Computed values

polar orthorhombic ZrO₂ (space group Pca2_1) with 6.25% of the cations replaced by In and 6.25% by Ta (stress-free, one quasi-random Zr28In2Ta2O64 cell, uniform polarization reversal through the tetragonal structure) was studied in r2SCAN+rVV10, where its V‡ per cation site equals 33.94 Å^3 and its calculated bandgap (at the transition state) equals 4.33 eV.

Pca2₁ Hf₀.₅Zr₀.₅O₂ with 18.8% Ga on cation sites, compensated by vacancies on 4.69% of O sites (stress-free, one quasi-random Hf13Zr13Ga6O61 cell, lowest unconstrained path found for polarization reversal in 32 formula units) was studied in r2SCAN+rVV10, where its V‡ per cation site equals 32.71 Å^3 and its calculated bandgap (at the transition state) equals 3.81 eV.

Within r2SCAN+rVV10, wurtzite Al₀.₆₇Sc₀.₃₃N doped with 16.7% Ga on the cation sites ((0001) film at +3% biaxial strain, one quasi-random Al24Sc16Ga8N48 cell, lowest unconstrained path found for polarization reversal in 48 formula units) is found to have a V‡ per cation site of 23.55 Å^3, a c/a (TS) of 1.424 and a calculated bandgap (at the transition state) of 2.55 eV.

ZrO₂ in the tetragonal P42/nmc structure with Gd replacing 6.25% of the cations, charge-balanced by vacancies on 1.56% of the O sites (clamped to the polar phase's (001) plane at 0% biaxial strain, in its own lowest orientation, one quasi-random Zr30Gd2O63 cell) was studied in r2SCAN+rVV10, where its cell volume divided by the number of cation sites equals 34.23 Å^3 and its average biaxial film stress σ_f (compressive negative) equals 2.1 GPa.

B1-phase AlN with Yb occupying 8.33% of cation sites (stress-free, one quasi-random Al44Yb4N48 cell) was studied in r2SCAN+rVV10, where its cell volume divided by the number of cation sites equals 17.47 Å^3.

Within r2SCAN+rVV10, layered hexagonal (held flat) Al0.67Sc0.33N with Be on 2.08% of the cation sites and O on 2.08% of the anion sites (stress-free, one quasi-random Al31Sc16BeN47O cell) is found to have a cell volume divided by the number of cation sites of 21.75 Å^3 and an axial ratio c/a of 1.252.

Within r2SCAN+rVV10, antipolar orthorhombic (Pbca) HfO2 with Sc on 6.25% of the cation sites and Nb on 6.25% of the cation sites (stress-free, one quasi-random Hf28Sc2Nb2O64 cell) is found to have a cell volume divided by the number of cation sites of 32.68 Å^3.

polar orthorhombic (space group No. 29) ZrO₂ co-substituted with Y (6.25% of cation sites) and Ge (3.12% of cation sites) plus compensating O-site vacancies (1.56% of O sites) (stress-free, one quasi-random Zr29Y2GeO63 cell, uniform polarization reversal with the polar and spacer layers swapping roles) was studied in r2SCAN+rVV10, where its V‡ per cation site equals 34.29 Å^3 and its calculated bandgap (at the transition state) equals 4.12 eV.

Within r2SCAN+rVV10, wurtzite Al0.75Sc0.25N with Ge on 6.25% of the cation sites and compensating vacancies on 2.08% of the cation sites (stress-free, one quasi-random Al32Sc12Ge3N48 cell) is found to have a cell volume divided by the number of cation sites of 22.57 Å^3, an axial ratio c/a of 1.555 and a mean u parameter of 0.3926.

polar orthorhombic Hf₀.₅Zr₀.₅O₂ (space group 29) with a cation-site Ge fraction of 18.8% (stress-free, one quasi-random Hf13Zr13Ge6O64 cell, uniform polarization reversal with oxygen crossing the cation planes, through Pbcm) was studied in r2SCAN+rVV10 (remark: the polar phase is strongly distorted), where its V‡ per cation site equals 31.71 Å^3 and its calculated bandgap (at the transition state) equals 3.60 eV.

layered hexagonal phase of Al₀.₇₅Sc₀.₂₅N with a gadolinium cation fraction of 2.08%, constrained to stay flat (stress-free, one quasi-random Al35Sc12GdN48 cell) was studied in r2SCAN+rVV10, where its cell volume divided by the number of cation sites equals 21.53 Å^3 and its axial ratio c/a equals 1.253.

Within r2SCAN+rVV10, Pca2₁ HfO₂ with 3.12% Sr on cation sites, compensated by vacancies on 1.56% of O sites ((001) film at 0% biaxial strain, one quasi-random Hf31SrO63 cell) is found to have a cell volume divided by the number of cation sites of 33.36 Å^3, an average polar anion displacement relative to the fluorite structure of 0.282 Å and an average biaxial film stress σ_f (compressive negative) of 0.0 GPa.

Within r2SCAN+rVV10, polar orthorhombic Hf₀.₅Zr₀.₅O₂ (space group 29) with a cation-site Ge fraction of 6.25% ((001) film at -2% biaxial strain, one quasi-random Hf15Zr15Ge2O64 cell, uniform polarization reversal with the polar and spacer layers swapping roles) is found to have a V‡ per cation site of 32.48 Å^3 and a calculated bandgap (at the transition state) of 4.52 eV.

Zn/Ta co-substituted wurtzite AlN with cation-site fractions of 4.17% Zn and 2.08% Ta (stress-free, one quasi-random Al45Zn2TaN48 cell, lowest unconstrained path found for polarization reversal in 48 formula units) was studied in r2SCAN+rVV10, where its V‡ per cation site equals 21.41 Å^3, its c/a (TS) equals 1.612 and its calculated bandgap (at the transition state) equals 3.05 eV.

Within r2SCAN+rVV10, polar orthorhombic (Pca21) Hf0.5Zr0.5O2 with Nd on 12.5% of the cation sites and compensating vacancies on 3.12% of the O sites (stress-free, one quasi-random Hf14Zr14Nd4O62 cell) is found to have a cell volume divided by the number of cation sites of 34.73 Å^3 and an average polar anion displacement relative to the fluorite structure of 0.242 Å.

Within r2SCAN+rVV10, wurtzite GaN doped with 8.33% Y on the cation sites ((0001) film at 0% biaxial strain, one quasi-random Ga44Y4N48 cell, uniform polarization reversal through the layered hexagonal structure) is found to have a V‡ per cation site of 23.13 Å^3, a c/a (TS) of 1.583 and a calculated bandgap (at the transition state) of 2.26 eV.

wurtzite AlN doped with 16.7% B on the cation sites ((0001) film at +2% biaxial strain, one quasi-random Al40B8N48 cell) was studied in r2SCAN+rVV10, where its cell volume divided by the number of cation sites equals 19.63 Å^3, its axial ratio c/a equals 1.554, its mean u parameter equals 0.3858 and its average biaxial film stress σ_f (compressive negative) equals 9.4 GPa.

Within r2SCAN+rVV10, polar orthorhombic Hf₀.₅Zr₀.₅O₂ (space group Pca2_1) with 6.25% of the cations replaced by Ga and 6.25% by Ta (stress-free, one quasi-random Hf14Zr14Ga2Ta2O64 cell, uniform polarization reversal with the polar and spacer layers swapping roles) (remark: another path to the same state is lower) is found to have a V‡ per cation site of 35.10 Å^3 and a calculated bandgap (at the transition state) of 4.54 eV.

Within r2SCAN+rVV10, wurtzite AlN doped with 41.7% Sc on the cation sites ((0001) film at -1% biaxial strain, one quasi-random Al28Sc20N48 cell, uniform polarization reversal through the layered hexagonal structure) is found to have a V‡ per cation site of 21.04 Å^3, a c/a (TS) of 1.383 and a calculated bandgap (at the transition state) of 1.54 eV.

Within r2SCAN+rVV10, Zn/Si co-substituted wurtzite GaN with cation-site fractions of 8.33% Zn and 8.33% Si ((0001) film at -2% biaxial strain, one quasi-random Ga40Zn4Si4N48 cell) is found to have a cell volume divided by the number of cation sites of 21.67 Å^3, an axial ratio c/a of 1.681, a mean u parameter of 0.3713 and an average biaxial film stress σ_f (compressive negative) of -9.6 GPa.

Pca2₁ HfO₂ with 3.12% Ba on cation sites, compensated by vacancies on 1.56% of O sites ((001) film at -3% biaxial strain, one quasi-random Hf31BaO63 cell) was studied in r2SCAN+rVV10, where its cell volume divided by the number of cation sites equals 32.09 Å^3, its average polar anion displacement relative to the fluorite structure equals 0.313 Å and its average biaxial film stress σ_f (compressive negative) equals -15.1 GPa.

Within r2SCAN+rVV10, wurtzite AlN with Gd on 16.7% of the cation sites ((0001) film at +2% biaxial strain, one quasi-random Al40Gd8N48 cell) is found to have a cell volume divided by the number of cation sites of 23.59 Å^3, an axial ratio c/a of 1.527, a mean u parameter of 0.3923 and an average biaxial film stress σ_f (compressive negative) of 6.8 GPa.

Within r2SCAN+rVV10, Pca2₁ HfO₂ with 12.5% Lu on cation sites, compensated by vacancies on 3.12% of O sites (stress-free, one quasi-random Hf28Lu4O62 cell, uniform polarization reversal with the polar and spacer layers swapping roles) is found to have a V‡ per cation site of 33.58 Å^3 and a calculated bandgap (at the transition state) of 4.46 eV.

Within r2SCAN+rVV10, HfO₂ in the tetragonal P42/nmc structure with Y replacing 6.25% of the cations, charge-balanced by vacancies on 1.56% of the O sites (clamped to the polar phase's (111) plane at +3% biaxial strain, in its own lowest orientation, one quasi-random Hf30Y2O63 cell) (remark: the tetragonal cell is distorted, and is tetragonal only on average) is found to have a cell volume divided by the number of cation sites of 34.11 Å^3 and an average biaxial film stress σ_f (compressive negative) of 4.4 GPa.